Calculated properties

Calculations on Mg4PoSe3 (R-3m) with r2SCAN yield a volume of 22.5 Å³/atom.
With r2SCAN+U, we obtain for CoRhO3 (No. 161) a volume of 10.1 Å³/atom.
Calculations on Ca16PtS15 (No. 229) with r2SCAN yield a volume of 23.2 Å³/atom.
Calculations on Ni8OSe15 (No. 1) with r2SCAN yield a volume of 18.2 Å³/atom.